Dy3 Lu1 O6 (#206) by r²SCAN -> enthalpy of formation -3.90 eV atom⁻¹
K3 Mg1 Na1 P14 (#1), non-spin-polarized by r²SCAN -> enthalpy of formation -0.41 eV atom⁻¹
B1 Li6 O8 P3 (#6) by r2SCAN+rVV10 -> enthalpy of formation -2.30 eV atom⁻¹
F8 S1 Si1 (#1) by r2SCAN+rVV10 -> enthalpy of formation -2.55 eV atom⁻¹
B1 Be1 C1 N3 (#176) by HSE06 -> enthalpy of formation -0.83 eV atom⁻¹
4H-Ba0.5Sr0.5MnO3 by r2SCAN+U -> enthalpy of formation -2.54 eV atom⁻¹
Cs2GeO3 (caesium metagermanate) (#173) by PBEsol -> enthalpy of formation -1.76 eV atom⁻¹
As2 P4 Si4 W1 (#187) by rev-vdW-DF2 -> enthalpy of formation -0.16 eV atom⁻¹
CoGe (cobalt monogermanide) (#62) by r²SCAN -> enthalpy of formation -0.11 eV atom⁻¹
S2 Sc2 Se3 Te2 Y2 (#2) by r2SCANh -> enthalpy of formation -1.86 eV atom⁻¹
ordered Lu2Hf0.5Ti1.5O7 (#8) by r2SCAN+U -> enthalpy of formation -3.69 eV atom⁻¹
Tl2O (dithallium oxide) (#164) by HSE06+D3 -> enthalpy of formation -0.48 eV atom⁻¹; vs lab value: Tl2O (R-3m): formation enthalpy = -42.5 kcal/mol (298 K)
Al1 Se1 Si1 (#166) by r2SCAN+rVV10 -> enthalpy of formation -0.57 eV atom⁻¹
Cd1 Ge6 Te7 (#146) by r2SCAN+rVV10 -> enthalpy of formation -0.09 eV atom⁻¹
Ag1 Cu1 P4 (#14) by r²SCAN -> enthalpy of formation -0.10 eV atom⁻¹
SiTe2 (silicon ditelluride) (#217) by r²SCAN -> enthalpy of formation -0.07 eV atom⁻¹